According to PBEsol, the (001) surface of rutile HfO2 (P42/mnm) (4.8 Å film) has a surface energy of 2.45 J/m2.